First-principles data

## Ag₂CdSnS₃Se [Cm, monoclinic], substitutional chlorine on the sulfur site (Cl_S) (site 1 of 2), Cl doping level: 8.33%
DFT-HSE06 results
theoretical electronic gap between occupied and empty levels: 0.000 eV

## Ni₂ZrSnO₆ [R3, rhombohedral], neutral zirconium-on-nickel antisite defect (Zr_Ni) (site 1 of 2), supercell of 40 atoms
DFT-PBEsol results
remark: not the ground state
net magnetic moment of the simulation cell (spin only): 12 μ_B
maximum site-projected spin moment: 1.426 μ_B

## corundum-type indium sesquioxide
DFT-HSE06 results
theoretical largest gap near EF: 2.782 eV
theoretical electronic gap between occupied and empty levels: 2.782 eV
experiment: band gap = 3.0 eV (corundum type, approximate)

## Rb₃Na₂AuSb₂ (11-20) surface [R-3m, rhombohedral], 11.5 Å thick layer
HISS results
EA: 1.94 eV

## CoAu₃Al₆ [P3m1, trigonal]
DFT-HSE06 results
near-Fermi-level density of states (DOS, window half-width ≈ 0.4 eV): 0.172 states/eV per atom

## HfZr2NbZn8 [Cm], neutral Zr vacancy (next to 1 Hf, 12 Zn and 3 Zr), 36-atom cell
DFT-PBEsol results
near-Fermi-level density of states (DOS, window half-width ≈ 0.4 eV): 0.806 states/eV per atom

## BaAl₂Ga₂O₇ [P6₃/m, hexagonal]
DFT-PBEsol results
low-frequency dielectric constant: 10.4

## MgHfRhGa [F-43m], Zn substituting for Ga, 1 in 8
DFT-PBEsol results
near-Fermi-level density of states (DOS, window half-width ≈ 0.4 eV): 0.466 states/eV per atom

## HgZn4S3Se2 [Imm2]
Stillinger-Weber (force field) results
compression modulus: 76 GPa

## Sr₃Mg₂Au₃Sn (010) surface [Amm2, orthorhombic], 13.5 Å thick layer
DFT-r2SCAN results
WF: 2.79 eV

## Sr₂HgAsSb (100) surface [Cmc2₁, orthorhombic], 4.6 Å thick layer
DFT-r2SCAN results
theoretical minimum direct band gap: 0.438 eV

## PdAl₄Si [I4₁/amd, tetragonal], neutral silicon vacancy (V_Si), 48-atom simulation cell, with respect to the elemental phases
DFT-r2SCAN results
defect formation enthalpy ΔHf: 1.05 eV

## Ta₄CuTe₄Se₄ [I-4m2, tetragonal], neutral tellurium vacancy (V_Te), 26-atom simulation cell, with respect to the elemental phases
r²SCAN+D3(BJ)-ATM+SOC results
remark: doubtful: it includes the strain energy of another functional's geometry
defect formation enthalpy ΔHf: 2.22 eV

## Au₅BiS₄ (100) surface [P-1, triclinic], 12.1 Å thick layer
r²SCAN+SOC results
ionisation energy: 5.26 eV

## scheelite-type calcium molybdenum oxide [I4₁/a, tetragonal]
DFT-PBEsol results
CBM effective mass: 2.58 m_0

## TbNiSb₂ (100) surface [P4/nmm, tetragonal], 4.3 Å thick layer
PBEsol+DMFT results
remark: 4f levels left out
theoretical VBM–CBM gap: 0.00 eV

## Ta₂Au (010) surface [Fmmm, orthorhombic], 10.6 Å thick layer
DFT-PBEsol results
surface energy per unit area: 2.38 J m-2

## LaAuS₂ (10-10) surface [R-3m, rhombohedral], 7.7 Å thick layer
BEEF-vdW results
ionisation energy: 4.64 eV

## Zr₃Zn₃N [Fd-3m, cubic], substitutional hafnium on the zirconium site (Hf_Zr), 1 of 12 replaced
DFT-r2SCAN results
near-Fermi-level density of states (DOS, window half-width ≈ 0.4 eV): 0.600 states/eV per atom

## MgGe2I6 [C2/m], sheet, 2 layers
rVV10 results
ionisation energy: 6.00 eV

## Na₅HCl₄ (100) surface [I4/mmm, tetragonal], 5.9 Å thick layer
HISS results
remark: doubtful: it includes the strain energy of another functional's geometry
surface energy per unit area: 0.36 J m-2

## cesium aluminum chloride [Pnma, orthorhombic], substitutional tellurium on the chlorine site (Te_Cl) (site 1 of 3), 1 of 32 replaced
r²SCAN+D3(BJ)-ATM results
energy of substitution: 3.54 eV

## IrNiO₄, thin film exposing the (010) face, ~12 Å slab cut parallel to {110} of the tetragonal parent structure, with S occupying the outermost O sites
DFT-HSE06 results
near-Fermi-level density of states (DOS, window half-width ≈ 0.2 eV): 0.149 states/eV per atom
spin polarisation of the electronic states near the Fermi level: 58.75 %
maximum site-projected spin moment: 1.407 μ_B

## KRhTe₂ [P-3m1, trigonal]
DFT-PBEsol results
min. optical phonon freq. at Γ (imag. as negative): 89.17 cm-1

## CoNiCu₃ (11-20) surface [R3m, rhombohedral], 5.0 Å thick layer
HISS results
remark: doubtful: it includes the strain energy of another functional's geometry
surface energy per unit area: 1.37 J m-2

## alpha-cuprous aluminum tetrabromide (101) surface, 5.0 Å thick layer
DFT-r2SCAN results
surface energy per unit area: 0.10 J m-2

## MoCoNi₂Si₅ [I-4m2, tetragonal], substitutional titanium on the molybdenum site (Ti_Mo), 1 of 5 replaced
rev-vdW-DF2 results
remark: doubtful: it includes the strain energy of another functional's geometry
energy of substitution: -1.83 eV

## BaZnO2 [Pna21], (100) surface, 9.5 Å film
DFT (LDA) results
ionisation energy: 3.08 eV

## CrCdO₆I (11-20) surface [P312, trigonal], 5.1 Å thick layer
DFT-r2SCAN results
remark: not the ground state
maximum site-projected spin moment: 0.867 μ_B

## MgV2O4 [I41/amd], In substituting for Mg, 1 in 4
BEEF-vdW results
remark: not the ground state; doubtful: it includes the strain energy of another functional's geometry
energy of substitution: 4.01 eV

## Ba₂TiMoO₆ [Fm-3m, cubic]
PBEsol+DMFT results
largest persistent d-electron local moment in the paramagnet: 1.351 μ_B
maximum instantaneous local moment of a d shell: 1.996 μ_B

## HfZr5Sn2Ge [Amm2]
SevenNet-0 (machine-learned potential) results
formation energy: -0.57 eV atom⁻¹